Formula	Symmetry	Method	Remark	ΔE relative to Pca21 [meV per atom]
cubic HfO2	Fm-3m	PBEsol	doubtful: it includes the strain energy of another functional's geometry	40.34